First-principles data

Q: What does vdW-DF3-opt1 give for substitutional Ga on the Pt site in a sheet of PtSe2 (1 of 12 replaced) (remark: doubtful: it includes the strain energy of another functional's geometry)?
A: The substitutional energy is 0.4 eV.

Task: estimate the HSE06 result for substitutional Al on the Si site in Sn3Ge8Si (space group P3m1, No. 156) (1 of 4 replaced) (remark: doubtful: it includes the strain energy of another functional's geometry).
Answer: substitutional energy -0.3 eV

Task: estimate the PBEsol result for substitutional Ga on the Al site in Ti2Cu3Al (space group P63/mmc, No. 194) (1 of 6 replaced).
Answer: substitutional energy -0.1 eV

Task: estimate the PBEsol result for substitutional Ge on the Sb site in Hf2CSb (space group R-3m, No. 166) (1 of 7 replaced).
Answer: substitutional energy -0.1 eV

Q: What does WC give for substitutional Al on the Zn site in Rb2ZnGeSe4 (space group I-42m, No. 121) (1 of 4 replaced) (remark: doubtful: it includes the strain energy of another functional's geometry)?
A: The substitutional energy is -0.2 eV.

Task: estimate the optB88-vdW result for substitutional Sn on the Ga site in TiIr2Ga (space group P4/mmm, No. 123) (1 of 8 replaced) (remark: doubtful: it includes the strain energy of another functional's geometry).
Answer: substitutional energy 1.7 eV

Task: estimate the r²SCAN result for Sr substituting for Zr (8-fold site) in Zr5Ge3 (space group P63/mcm) (1 in 20).
Answer: substitutional energy 2.9 eV

Task: estimate the MACE-MPA-0 (machine-learned potential) result for substitutional Si on the N site in InGaNSb (space group Pmn21, No. 31) (1 of 8 replaced).
Answer: substitutional energy -0.1 eV

Task: estimate the PET-OMat-S (machine-learned potential) result for substitutional Au on the Zn site in AgZn2InTe4 (space group I-42m, No. 121) (1 of 8 replaced).
Answer: substitutional energy 1.0 eV

Q: What does PET-OMat-S (machine-learned potential) give for substitutional Zr on the Hf site (site 2 of 3) in Hf3S4Te2 (space group P3m1, No. 156) (1 of 12 replaced) (remark: doubtful: it includes the strain energy of another functional's geometry)?
A: The substitutional energy is 0.0 eV.

Q: What does PBEsol give for substitutional In on the Au site (site 1 of 2) in Pd12Au3Sb (space group P4/mmm, No. 123) (1 of 6 replaced) (remark: doubtful)?
A: The substitutional energy is -1.7 eV.

Q: What does MACE-MPA-0 (machine-learned potential) give for substitutional vanadium on the Hf site (site 5 of 5) in ordered HfSe1.4Te0.6 (space group P3m1, No. 156) (1 of 15 replaced) (remark: doubtful: it includes the strain energy of another functional's geometry)?
A: The substitutional energy is 1.9 eV.

Q: What does HSE06 give for substitutional Zn on the Al site (site 1 of 2) in Ga3AlN3As (space group Cm, No. 8) (1 of 4 replaced) (remark: doubtful: it includes the strain energy of another functional's geometry)?
A: The substitutional energy is 1.8 eV.

Q: What does SevenNet-0 (machine-learned potential) give for substitutional Bi on the Si site (site 2 of 2) in MoSi7C8 (space group I-4m2, No. 119) (1 of 14 replaced)?
A: The substitutional energy is 4.7 eV.

Q: What does SevenNet-l3i5 (machine-learned potential) give for substitutional N on the O site in Ca6In2O (space group Fm-3m, No. 225) (1 of 4 replaced)?
A: The substitutional energy is 3.3 eV.

Task: estimate the LDA result for Sb substituting for S (site 2 of 3) in Ta3MoS6Se2 (space group Imm2) (1 in 12) (remark: doubtful: it includes the strain energy of another functional's geometry).
Answer: substitutional energy 2.5 eV

Q: What does r2SCAN+D3(BJ) give for substitutional S on the Se site (site 3 of 3) in WSe6ICl6 (space group P-1, No. 2) (1 of 12 replaced)?
A: The substitutional energy is 0.0 eV.

Task: estimate the r²SCAN result for substitutional In on the Al site in full-Heusler TiMn2Al (1 of 8 replaced) (remark: doubtful).
Answer: substitutional energy 0.7 eV

Task: estimate the PBEsol result for substitutional S on the O site (site 7 of 8) in SrZrP2O8 (space group P-1, No. 2) (1 of 32 replaced) (remark: doubtful: the cell isn't fully relaxed).
Answer: substitutional energy 3.6 eV

Task: estimate the LDA result for substitutional Sc on the Ti site (12-fold site) in Ti5Co2 (space group P-1, No. 2) (1 of 20 replaced) (remark: doubtful: it includes the strain energy of another functional's geometry).
Answer: substitutional energy 0.3 eV

Q: What does LDA give for substitutional Cl on the Se site (3-fold site) in Ga5P3Se3 (space group Pm, No. 6) (1 of 9 replaced) (remark: doubtful: it includes the strain energy of another functional's geometry)?
A: The substitutional energy is 0.5 eV.

Task: estimate the r2SCAN+D4 result for substitutional Zn on the Al site (next to 2 P and 2 Sb) in ordered Ga0.75Al0.25P0.875Sb0.125 (space group P1, No. 1) (1 of 4 replaced) (remark: doubtful).
Answer: substitutional energy 0.6 eV

Q: What does r2SCAN+rVV10 give for substitutional Fe on the Ni site in hexagonal perovskite BaNiO3 (1 of 6 replaced) (remark: doubtful: the run may have ended in a false, metastable or unconverged electronic or spin state)?
A: The substitutional energy is -1.1 eV.

Task: estimate the BLYP result for substitutional Pb on the Sb site in RhSbSe (space group P213, No. 198) (1 of 16 replaced) (remark: doubtful: it includes the strain energy of another functional's geometry).
Answer: substitutional energy 0.9 eV